Calculated properties

HSE06+SOC gives holes in Sr2GeO4 [Fddd] a Seebeck coefficient S at T = 600 K and doping concentration 1e+18 cm⁻³ of 781 μV K⁻¹, a Seebeck coefficient S at T = 600 K and doping concentration 1e+19 cm⁻³ of 583 μV K⁻¹, a Seebeck coefficient S at T = 600 K and doping concentration 1e+20 cm⁻³ of 384 μV K⁻¹ and a Seebeck coefficient S at T = 600 K and doping concentration 1e+21 cm⁻³ of 186 μV K⁻¹.
r2SCAN gives La13Gd3O24 [C2, No. 5] an average on-site force constant of La of 202 N/m, an average on-site force constant of Gd of 211 N/m and an average on-site force constant of O of 118 N/m.